Calculated properties

* film of zirconium (10-10) (P6$_3$/mmc) on ruthenium dioxide (110) (P4$_2$/mnm), lattice match 3: r²SCAN+rVV10 ideal work of separation 5.99 J/m2, minimum atom–atom distance between film and substrate 2.04 angstrom, contact potential difference Φ(Zr) − Φ(RuO$_2$) -1.65 eV
* molybdenum diselenide (0001) (P6$_3$/mmc)/InGaAs$_2$ (112) (P-4m2) [zincblende (110)] heterojunction: r²SCAN+rVV10 with HSE06 band edges valence band lineup (MoSe$_2$ measured from InGaAs$_2$) -0.375 eV, conduction band lineup (MoSe$_2$ measured from InGaAs$_2$) 0.467 eV